AuGeAs in C2 by r2SCAN meta-GGA -> mean Bader basin volume (Au) 25.1 Å³, mean Bader basin volume (Ge) 18.7 Å³, mean Bader basin volume (As) 21.5 Å³
YbB2 (ytterbium diboride) in P6/mmm, No. 191 by r2SCAN meta-GGA -> mean Bader basin volume (Yb) 13.2 Å³, mean Bader basin volume (B) 10.7 Å³
NbNiCu in Imm2, No. 44 by r2SCAN meta-GGA -> mean Bader basin volume (Nb) 13.7 Å³, mean Bader basin volume (Ni) 13.1 Å³, mean Bader basin volume (Cu) 12.8 Å³
K2TeF7 in C2/c, No. 15 by r2SCAN meta-GGA -> mean Bader basin volume (K) 19.8 Å³, mean Bader basin volume (Te) 10.2 Å³, mean Bader basin volume (F) 15.4 Å³
Ba3Fe2MoO9 in P-3m1, No. 164 by r²SCAN+U -> mean Bader basin volume (Ba) 20.8 Å³, mean Bader basin volume (Fe) 7.8 Å³, mean Bader basin volume (Mo) 8.3 Å³, mean Bader basin volume (O) 12.4 Å³
AgPtO3 in R-3 by r2SCAN meta-GGA -> mean Bader basin volume (Ag) 16.4 Å³, mean Bader basin volume (Pt) 12.2 Å³, mean Bader basin volume (O) 11.5 Å³
Ca2NiIrSn4 in Amm2, No. 38 by r2SCAN meta-GGA -> mean Bader basin volume (Ca) 14.1 Å³, mean Bader basin volume (Ni) 17.6 Å³, mean Bader basin volume (Ir) 26.2 Å³, mean Bader basin volume (Sn) 25.9 Å³
In5IBr4 in C2/m, No. 12 by r²SCAN+rVV10 -> mean Bader basin volume (In) 28.9 Å³, mean Bader basin volume (I) 47.2 Å³, mean Bader basin volume (Br) 35.7 Å³
Ca4Rh in I41/amd, No. 141 by r2SCAN meta-GGA -> mean Bader basin volume (Ca) 24.7 Å³, mean Bader basin volume (Rh) 62.3 Å³
Co2P (dicobalt phosphide) in Pm, No. 6 by r2SCAN meta-GGA -> mean Bader basin volume (Co) 9.6 Å³, mean Bader basin volume (P) 12.5 Å³
ZrBeCd in Cmcm, No. 63 by r2SCAN meta-GGA -> mean Bader basin volume (Zr) 16.5 Å³, mean Bader basin volume (Be) 8.8 Å³, mean Bader basin volume (Cd) 24.1 Å³
K2CeBiSe4 in P2/m, No. 10 by r²SCAN+rVV10 -> mean Bader basin volume (K) 21.6 Å³, mean Bader basin volume (Ce) 21.4 Å³, mean Bader basin volume (Bi) 24.1 Å³, mean Bader basin volume (Se) 38.9 Å³